Computed values

Compound & Symmetry & System & Theory & Remark & Result \\
\hline
CrNbS₄ & P6̄m2, hexagonal & cobalt replacing chromium, 1 in 4 & DFT (LDA) & - & average DOS within approximately ±0.4 eV of the Fermi level 0.624 states/eV per atom; max. atomic spin moment m_s 0.001 Bohr magnetons \\
LiPd2Sn & Fm-3m & Zn substituting for Li, 1 in 8 & r2SCAN+SOC & - & average DOS within approximately ±0.4 eV of the Fermi level 0.380 states/eV per atom \\
CeMg2Si2-type BaPd₂As₂ & - & - & DFT-r2SCAN & - & average DOS within approximately ±0.4 eV of the Fermi level 0.483 states/eV per atom \\
AuCu3Sn4 & C2/m & Li substituting for Au, 1 in 4 & DFT (LDA) & - & average DOS within approximately ±0.4 eV of the Fermi level 0.342 states/eV per atom \\
BiSb3Te6 & Cm & neutral Te vacancy (next to 2 Bi), 30-atom cell & PBE+D3 & doubtful: the average over energy may be far from the value at the Fermi level itself, and can even change the other way & average DOS within approximately ±0.4 eV of the Fermi level 0.183 states/eV per atom \\
Cu₃Sn & P6₃/mmc, hexagonal & neutral tin vacancy, 24-atom cell & r2SCAN+SOC & - & average DOS within approximately ±0.4 eV of the Fermi level 0.279 states/eV per atom \\
IrCuAl₄ & I422, tetragonal & neutral copper vacancy, 24-atom cell & DFT-r2SCAN & - & average DOS within approximately ±0.4 eV of the Fermi level 0.382 states/eV per atom \\
LiMg₆MnO₈ & P4/mmm, tetragonal & neutral oxygen vacancy (next to 4 Mg and 2 Mn), 32-atom cell & DFT-PBEsol & - & average DOS within approximately ±0.4 eV of the Fermi level 0.044 states/eV per atom; spin polarization near E_F 19.82 %; M_tot per cell 7.996 Bohr magnetons; max. atomic spin moment m_s 3.224 Bohr magnetons \\
HfWN₂ & P3, trigonal & - & r2SCAN+rVV10 & - & average DOS within approximately ±0.4 eV of the Fermi level 0.146 states/eV per atom \\
HfNb₂CN₂ & C2/m, monoclinic & - & WC & - & average DOS within approximately ±0.4 eV of the Fermi level 0.372 states/eV per atom \\
h-TiAl₂ & - & - & BLYP & - & average DOS within approximately ±0.4 eV of the Fermi level 0.479 states/eV per atom \\
TaAs & P-6m2 & neutral N interstitial, 36-atom cell & DFT-PBEsol & - & average DOS within approximately ±0.4 eV of the Fermi level 0.215 states/eV per atom \\